Simulation summary

- Lu₃Rh₉Sn₃Si₂ in P6̄2m: r2SCAN meta-GGA reflectance (λ = 450 nm) 49 %, reflectance (λ = 550 nm) 53 %, reflectance (λ = 633 nm) 55 %, reflectance (λ = 650 nm) 55 %